Computed values

## Cd4S3Se (Pm)
HSE results
configurational energy (Pmn21 ordering taken as zero): 2.047 meV per atom